DFT results

aluminum arsenide (F4̄3m), CTB on (111), a rotation twin, with 2×10²⁰ free holes per cm³ by r²SCAN (remark: not checked against measurements) => planar fault energy 11.5 mJ/m²
zinc sulfide (F4̄3m), (110) antiphase boundary, after sliding sideways from the ideal structure, under 2% tensile biaxial strain in the plane by r²SCAN (remark: not checked against measurements) => planar fault energy 2406 mJ/m²
gallium phosphide (F4̄3m), shifted antiphase boundary (APB) on the (110) plane, after sliding sideways from the ideal structure by LDA on r2SCAN geometries (remark: not checked against measurements) => planar fault energy 824 mJ/m²
zinc telluride (F4̄3m), (110) antiphase boundary, after sliding sideways from the ideal structure, under 2% compressive biaxial strain in the plane by r²SCAN (remark: not checked against measurements) => planar fault energy 1247 mJ/m²
InP (P63mc), inversion domain boundary of Holt's type on (10-10), after sliding sideways from the ideal structure by HSE06 on r2SCAN geometries (remark: not checked against measurements) => planar fault energy 467 mJ/m²
SiC (P63mc), double Shockley stacking fault (6,2) on (0001), 4H polytype, Zhdanov numbers counted towards the Si face, with 2×10²⁰ free holes per cm³ by PBEsol on r2SCAN geometries (remark: not checked against measurements) => planar fault energy 20.5 mJ/m²
germanium (P6₃/mmc), four-layer ABC-stacked (cubic) inclusion on (0001), both faces together by LDA on r2SCAN geometries (remark: not checked against measurements) => planar fault energy -156 mJ/m²
indium arsenide (F4̄3m), twinned slab bounded by two (111) twin boundaries three interplanar spacings apart, both faces together by r²SCAN (remark: not checked against measurements) => planar fault energy 29.1 mJ/m², unrelaxed fault energy 29.7 mJ/m²
aluminum nitride (P6₃mc), IDB* inversion domain boundary on (101̄0), under 3% compressive strain along the plane's normal, counting the work against that constant stress by HSE06 on r2SCAN geometries (remark: not checked against measurements) => planar fault energy 275 mJ/m²
GaAs (F-43m), coherent twin boundary on (111), a rotation twin, under 2% tensile biaxial strain in the plane by HSE06 on r2SCAN geometries (remark: not checked against measurements) => planar fault energy 27.8 mJ/m²
Ru (Fm-3m), coherent twin boundary on (111), under 3% tensile strain along the plane's normal, counting the work against that constant stress by r²SCAN (remark: not checked against measurements) => planar fault energy -179 mJ/m²
rhenium (P6₃/mmc), I2-type BSF on (0001), under 2% tensile biaxial strain in the plane by r²SCAN (remark: not checked against measurements) => planar fault energy 195 mJ/m²
carbon (Fd3̄m), CTB on (111), under 3% tensile strain along the plane's normal, counting the work against that constant stress by LDA on r2SCAN geometries (remark: not checked against measurements) => planar fault energy 19.5 mJ/m²
zinc oxide (P6₃mc), intrinsic I1 fault on the (0001) plane, with 2×10²⁰ free electrons per cm³ by r²SCAN (remark: not checked against measurements) => planar fault energy 33.0 mJ/m²
BN (P63mc), prismatic stacking fault on (11-20), with a shift of 1/2[1-101] by r²SCAN (remark: not checked against measurements) => planar fault energy 2397 mJ/m²
palladium (Fm3̄m), four-layer ABAB-stacked (hexagonal) inclusion on (111), both faces together by RPBE on r2SCAN geometries (remark: not checked against measurements) => planar fault energy 272 mJ/m²